DFT results

| Formula | Space group | Case | Functional | Remark | Incompressibility [GPa] |
|---|---|---|---|---|---|
| Ag<sub>2</sub>TeBr<sub>6</sub> | R-3 | - | MACE-MPA-0+D3(BJ) (machine-learned potential) | - | 19 |
| NbAuAl | P6<sub>3</sub>/mmc | - | PET-MAD-S 1.6 (machine-learned potential) | - | 156 |
| Li<sub>4</sub>Cl<sub>2</sub>IBr | I-4 | - | PET-OMAD-S+D3(BJ) (machine-learned potential) | - | 24 |
| Nb3S2 | I4/mmm | - | GFN1-xTB (tight binding) | doubtful: it relaxed to a cell whose proportions differ from the given one's by over 8% | 78 |
| In<sub>2</sub>GaAl<sub>2</sub>N<sub>5</sub> | I-4m2 | - | PET-OMAD-S (machine-learned potential) | - | 164 |
| CuGaBr4 | I-4 | - | AM05 | - | 7 |
| HfAgSi<sub>2</sub> | P4/nmm | - | HISS | - | 133 |
| In<sub>7</sub>N<sub>2</sub>P<sub>5</sub> | I-4m2 | - | PET-OMat-S (machine-learned potential) | - | 70 |
| Nb<sub>2</sub>W<sub>3</sub>Mo<sub>4</sub> | P-3m1 | - | MACE-MPA-0 (machine-learned potential) | - | 324 |
| Co<sub>4</sub>Pd<sub>4</sub>PtCu<sub>4</sub> | I4/m | - | EAM (force field) | - | 147 |
| Mn<sub>2</sub>Ge | P-62m | - | MACE-MPA-0 (machine-learned potential) | doubtful: it relaxed to a cell whose proportions differ from the given one's by over 8% | 99 |
| Zr5Co | Cmmm | - | PET-OMat-S (machine-learned potential) | - | 94 |
| CaNiCl6 | R-3 | - | PET-OMAD-S (machine-learned potential) | - | 30 |
| Zn<sub>6</sub>SSe<sub>2</sub>Te<sub>3</sub> | Pmm2 | - | Stillinger-Weber (force field) | - | 79 |
| MgSnCl<sub>6</sub> | P312 | - | HSE06 | - | 33 |
| YCuGa | C2/m | on the lattice of YAgGa | r2SCAN | - | 52 |
| YAgCuPb | F-43m | - | PET-OMat-S (machine-learned potential) | - | 70 |
| NaHSe | Ama2 | - | rev-vdW-DF2 | - | 10 |
| Ga<sub>4</sub>B<sub>3</sub>P<sub>7</sub> | R3 | - | MACE-MPA-0 (machine-learned potential) | - | 92 |
| MoFe<sub>2</sub>Pt<sub>3</sub> | P4/mmm | - | MACE-MPA-0 (machine-learned potential) | - | 231 |
| CdSnN<sub>2</sub> | I4<sub>1</sub>/amd | - | r2SCAN | - | 157 |
| Sr<sub>3</sub>Fe<sub>2</sub>O<sub>4</sub>Br<sub>2</sub> | I4/mmm | - | PET-OMat-S (machine-learned potential) | - | 38 |
| CoAl<sub>2</sub>Ge<sub>2</sub> | C2/m | - | MACE-MPA-0 (machine-learned potential) | - | 102 |
| CuZr<sub>2</sub>Sb<sub>3</sub> | P-4m2 | - | PET-OMAD-S (machine-learned potential) | - | 94 |